Simulation summary

WMo$_2$N$_3$ (P$\bar{6}$m2, hexagonal) / GGA-PBE (remark: doubtful: the average over energy may be far from the value at the Fermi level itself, and can even change the other way) / density of states within about 0.4 eV of the Fermi level 0.452 states/eV per atom